Calculated properties

Calculations on a (001) slab of Ni-Al compound Ni3Al4 [C2/m, No. 12] (t_film = 13.5 Å) with AM05 yield an average DOS within approximately ±0.2 eV of the Fermi level of 0.532 states/eV per atom.
Calculations on the (010) surface of SrCuFeO3 [Amm2] (7.9 Å film) with GGA-PBEsol yield an average DOS within approximately ±0.2 eV of the Fermi level of 0.384 states/eV per atom, a DOS spin polarization near EF of -98.42 % and a maximum local spin moment of 3.024 μ_B.
With DFT-LDA, we obtain for Heusler NbNi2Al(110) surface (t_film = 4.2 Å) an average DOS within approximately ±0.2 eV of the Fermi level of 0.806 states/eV per atom.
With PW91, we obtain for a (100)-cut slab of ordered W0.5Mo0.5Si2 (t_film ≈ 8 Å, surface ∥ parent {001}_tet, Ge replacing the outermost Si) an average DOS within approximately ±0.2 eV of the Fermi level of 0.570 states/eV per atom.
With GGA-PBE, we obtain for a (001) slab of tungsten molybdenum silicide (W2MoSi6) [Fmmm, No. 69] (t_film = 20.4 Å) an average DOS within approximately ±0.2 eV of the Fermi level of 0.304 states/eV per atom.
Calculations on a (11-20) slab of Al-Zr compound AlZr [P-6m2, No. 187] (t_film = 9.2 Å) with r2SCAN meta-GGA yield an average DOS within approximately ±0.2 eV of the Fermi level of 0.721 states/eV per atom.
Calculations on AgAs2 [Pnnm] with GGA-PBE yield an average DOS within approximately ±0.2 eV of the Fermi level of 0.254 states/eV per atom.
With GGA-PBEsol, we obtain for the Pt-Al compound PtAl [P4/mmm, No. 123] an average DOS within approximately ±0.2 eV of the Fermi level of 0.328 states/eV per atom and an average band velocity magnitude at EF of 9.360 10⁵ m/s.
With GGA-PBEsol, we obtain for a (100) slab of calcium cobalt phosphide (CaCo2P2) [I4/mmm, No. 139] (t_film = 7.6 Å) an average DOS within approximately ±0.2 eV of the Fermi level of 0.529 states/eV per atom and a maximum local spin moment of 0.000 μ_B.
Calculations on a (100)-cut slab of ruthenium oxide (RuO2) (approximately 11 Å thick, with S on the outermost O sites) with GGA-PBEsol yield an average DOS within approximately ±0.2 eV of the Fermi level of 0.542 states/eV per atom.
With WC, we obtain for rutile-type CrO2(001) surface (t_film = 7.2 Å) an average DOS within approximately ±0.2 eV of the Fermi level of 0.141 states/eV per atom, a DOS spin polarization near EF of 94.56 % and a maximum local spin moment of 2.618 μ_B.
With GGA-PBEsol, we obtain for a (10-10) slab of cobalt nickel silicide (CoNiSi4) [R-3m, No. 166] (t_film = 4.4 Å) an average DOS within approximately ±0.2 eV of the Fermi level of 0.441 states/eV per atom.
With GGA-PBE, we obtain for a (010) slab of Ag-Cu-Al compound Ag2CuAl2 [Immm, No. 71] (t_film = 3.9 Å) an average DOS within approximately ±0.2 eV of the Fermi level of 0.537 states/eV per atom.
Calculations on a (100) slab of titanium iridium oxide (TiIrO4) [Cmmm, No. 65] (t_film = 6.4 Å) with DFT-LDA yield an average DOS within approximately ±0.2 eV of the Fermi level of 0.480 states/eV per atom.
Calculations on a (110) slab of hafnium carbide (Hf6C5) [C2/m, No. 12] (t_film = 14.1 Å) with GGA-PBE yield an average DOS within approximately ±0.2 eV of the Fermi level of 0.369 states/eV per atom.
With GGA-PBEsol, we obtain for a (10-10) slab of zirconium rhenium silicide (ZrReSi) [P-62m, No. 189] (t_film = 18.0 Å) an average DOS within approximately ±0.2 eV of the Fermi level of 0.455 states/eV per atom.